Simulation summary

Crystal & Space group & Case & Functional & Surface energy σ [J/m2] \\
\hline
Pd6Cd2H & Fm-3m & (100) surface & r2SCAN & 1.4 \\
orthorhombic perovskite SrHfO$_3$(121) surface & Pnma & - & r2SCAN & 1.4 \\